We ran HISS on orthorhombic DyAlO3 and found that its computed band gap is 7.3 eV. When Co3IrAlGa3 (Pmmm) is calculated with r2SCAN, the density is 10.36 g/cm³, the mean distance to the nearest neighbour is 2.459 Å, the lattice constant a is 2.930 Å, the lattice constant b is 4.077 Å, the lattice constant c is 8.125 Å and the mean distance from Al to its 8 nearest neighbours is 2.493 Å. When a neutral sulfur vacancy (VS) in a sheet of PtS2 (36-atom supercell, S-rich conditions) is calculated with PBEsol, the formation energy is 2.0 eV. We ran PBEsol on a hafnium-on-zirconium substitution (HfZr) (next to 1 B and 5 N) in Zr5BN4 (I4/m) (1 out of 15) and found that its substitution energy is 0.0 eV. We ran HSE06 on a (010) film of Ag5Cu (~8 Å slab cut parallel to {11-20} of the hexagonal parent structure, with Au occupying the outermost Ag sites) and found that its density of states within about 0.2 eV of the Fermi level is 0.226 states/eV per atom. We ran LDA on the (010) surface of CaRhZn (Pnma) (4.4 Å film) and found that its density of states within about 0.2 eV of the Fermi level is 0.473 states/eV per atom. We ran r2SCAN+SOC on Ta8Ru (I4/mmm) and found that its density of states within about 0.2 eV of the Fermi level is 0.925 states/eV per atom. We ran HISS on the (110) surface of La3Ga2Ge4 (C2/m) (12.0 Å film) and found that its work function is 3.5 eV. We ran PBEsol on CdHg2STe2(1 0 0) surface (Imm2) (11.2 Å thin film) and found that its electron affinity is 4.6 eV. When Lu substituting for Y in Y2CoS2Te2O14 (P-1) (1 in 4) is calculated with r2SCAN, the lattice constant a is 5.247 Å, the lattice constant b is 7.789 Å, the lattice constant c is 8.061 Å, the mean distance from the doped site to its 8 nearest neighbours is 2.350 Å and the change in volume per atom is -0.697 %. When SnPt3Te8 (P-3m1) is calculated with PBEsol, the formation energy is -0.3 eV per atom. We ran PBEsol on Bi substituting for Sn in Y2SnTe4 (P-1) (1 in 5) and found that its computed widest gap near the Fermi level is 0.290 eV and its computed gap between filled and empty levels is 0.000 eV.